DFT-HSE06 run on Pd6CuBi (P4/mmm, #123), neutral Pd-on-Bi antisite defect, 32-atom cell finished: density of states within about 0.4 eV of the Fermi level = 0.657 states/eV per atom
r2SCAN+SOC run on Hf3C2N (P-3m1), (10-10) surface, 8.4 Å film finished: work function = 4.48 eV
BEEF-vdW run on AlGa5Si6P6 (Cm) finished: calculated band gap = 1.23 eV
LDA (VWN) run on Mn7CrCo4Ge4 (P-43m, #215) (remark: doubtful) finished: density of states within about 0.4 eV of the Fermi level = 0.752 states/eV per atom, spin polarisation near the Fermi level = 48.69 %, largest spin moment on one atom = 2.493 μB
DFT-PBEsol run on (001) Ba2AuSe surface (Pmmn, #59), 9.4 Å film finished: mean distance to the nearest neighbour = 3.193 Å, distance between the film's outermost nuclei = 6.975 Å, shortest distance between two atoms = 3.165 Å
DFT-r2SCAN run on Mg2CdZnS4 (P3m1, #156), Hg incorporated on the Cd sublattice (site 2 of 2), 1 in 6 finished: lattice constant a = 3.988 Å, lattice constant c = 26.21 Å, mean distance from the doped site to its 4 nearest neighbours = 2.534 Å, change in volume per atom = 0.091 %
PET-MAD-S 1.6 (machine-learned potential) run on CaMg3C6 (Pm, #6) finished: formation energy = -0.06 eV per atom
HSE06+BSE run on K2SiF2Br2Cl2 (Fmmm, #69) finished: binding energy of the lowest direct exciton = 1.484 eV, refractive index at 589 nm with excitons = 1.771
DFT-PBEsol run on (10-10) MgYPd4Sn2 surface (R-3m, #166), 6.7 Å film finished: calculated band gap = 0.00 eV
DFT-r2SCAN run on Ta3V8Au (P3m1, #156), neutral Ta vacancy defect (next to 4 Ta and 12 V), 36-atom cell finished: density of states within about 0.4 eV of the Fermi level = 1.081 states/eV per atom
DFT-HSE06 run on Pt2PdGe (C2/m, #12) finished: density of states within about 0.4 eV of the Fermi level = 0.193 states/eV per atom
DFT-HSE06 run on (110) CaZnP surface (C2/m, #12), 11.2 Å film (remark: doubtful) finished: work function = 3.73 eV
PET-OMAD-S+D3(BJ) (machine-learned potential) run on Tl3AlGa2Se4Te2 (Cm, #8) finished: shear modulus (Hill average) = 16.55 GPa, Young's modulus (Hill average) = 42.65 GPa, highest zone-centre vibration of the computed cell = 380.9 cm⁻¹, energy of mixing from Tl3Ga3Se4Te2 and Tl3Al3Se4Te2 in the Cm structure = 3.311 meV/atom, Poisson's ratio (Hill average) = 0.288
PBEsol+DMFT run on keithconnite (Pd20Te7) finished: largest lasting moment of a d shell in the paramagnet = 0.021 μB, largest instantaneous moment of a d shell = 0.680 μB
PET-MAD-S 1.6 (machine-learned potential) run on (010) zirconium monogermanide surface (Cmcm, #63), 10.1 Å film finished: surface energy = 1.30 J/m²
r2SCAN+D4 run on BaBi2O4 (C2/m, #12), 2D sheet, 2 layers finished: electron affinity = 1.70 eV
vdW-DF3-opt1 run on MgNi6Ge6 (P6/mmm, #191) finished: density of states within about 0.4 eV of the Fermi level = 0.473 states/eV per atom
r2SCAN+rVV10 run on Ge2SiC (Pm), Ga substituting for Si (next to 3 C), 1 in 6 finished: density of states within about 0.4 eV of the Fermi level = 0.074 states/eV per atom
DFT-r2SCAN run on Mn6CN2 (P-31m, #162), neutral interstitial H atom, 27-atom cell, from the pure elements finished: formation energy = 0.20 eV
DD-r2SCANH run on Li2H6PtO6 (P-3, #147), Na incorporated on the Li sublattice, 1 in 6 finished: calculated widest gap near the Fermi level = 5.640 eV, calculated gap between filled and empty levels = 5.640 eV
DFT-HSE06 run on Ti2WAl (P4/mmm, #123), Ni incorporated on the Al sublattice, 1 in 8 finished: substitution energy = 1.12 eV
DFT-HSE06 run on ZrIrSn (P-62c) finished: density of states within about 0.4 eV of the Fermi level = 0.257 states/eV per atom
DFT-r2SCAN run on ScZrGe (P4/nmm, #129) finished: density of states within about 0.2 eV of the Fermi level = 0.586 states/eV per atom
DFT-r2SCAN run on (010) IrSbP surface (P21/c, #14), 9.3 Å film finished: work function = 4.93 eV
DFT-r2SCAN run on Y3Au3Ag3InGa2 (Imm2) finished: volume = 20.0 Å³ per atom
DFT-PBEsol run on InAl2N3 (R3, #146), Cd incorporated on the Al sublattice (site 2 of 2), 1 in 8 (remark: doubtful: the moment doesn't fit the electron count, so bands are partly filled on this k-mesh) finished: net spin moment of the cell = 0.749 μB, largest spin moment on one atom = 0.190 μB
DFT-r2SCAN run on (110) TiW surface (Cmme, #67), 3.9 Å film finished: surface energy = 2.85 J/m²
r2SCAN+SOC run on (010) Sc5ZrP6 surface (C2/m, #12), 5.6 Å film finished: work function = 3.92 eV
SevenNet-l3i5 (machine-learned potential) run on Bi2InO4F (C2/m, #12) finished: volume = 14.5 Å³ per atom
DFT-r2SCAN run on LaYNi4Sn2 (P-6m2), (11-20) surface, 10.9 Å film finished: density of states within about 0.2 eV of the Fermi level = 0.784 states/eV per atom
DFT-r2SCAN run on HfZrTiPdNi3As4 (P1, #1), neutral As vacancy defect (7-fold site), 33-atom cell, from the pure elements finished: formation energy = 3.89 eV
HISS run on NbZnGa (P4/nmm), (001) surface, 13.6 Å film finished: calculated band gap = 0.00 eV